Compound  Symmetry  Case  Theory  Remark  Result
TiSi2C3  #156  under biaxial strain of +1% in the (10-10) plane, other dimensions fixed  rSCAN  -  energy difference ΔE with respect to the unstrained lattice 3.453 meV/atom; mean in-plane stress σ_∥ (positive = tensile) 4.976 GPa
Pd2AuZn6  #189  -  MACE-MPA-0 (machine-learned potential)  without LO-TO splitting  highest phonon wavenumber at q = 0 (without LO–TO splitting) 188 cm^-1
Sr2MgIn3  #8  -  r2SCAN meta-GGA  -  cell volume per atom 30.1 Å^3/atom
NaAgCdGeSe4  #82  +1% strain along the [100] axis, no transverse cell relaxation  evGW@r²SCAN  -  calculated lowest direct band-gap energy E_dir 2.182 eV
ordered Hf0.5Ti0.5Zn2Al  #187  -  HSE06 hybrid DFT  doubtful: it includes the strain energy of another functional's geometry  enthalpy of formation -0.02 eV/atom
ordered Rb0.5Na0.5MgP  #99  -  DFT (PBEsol)  -  elastic Debye temperature θ_D 288.6 K
In3Al2P5  I-4m2  +2% biaxial strain in the (001) plane  DFT (PBEsol)  -  lowest zone-centre optic mode frequency (negative when imaginary) 57.22 cm^-1
Rb2MgI4  I4/mmm  on the lattice of Cs2MgI4  HSE06 hybrid DFT  -  calculated E_gap 3.43 eV
FePb2  #136  -  HSE06 hybrid DFT  not the ground state  net spin moment 1.02 Bohr magnetons per atom
Cd3HgZn2Te6  #156  -  DFT (PBEsol)  -  enthalpy of formation -0.33 eV/atom
Pd2CuIn  #123  -  revTPSS  -  electronic density of states near the Fermi level (within about 0.2 eV) 0.239 states/eV per atom; average v_F 6.513 10⁵ m/s
zinc-blende AlP  #216  -  DFT-LDA  -  cell volume per atom 20.1 Å^3/atom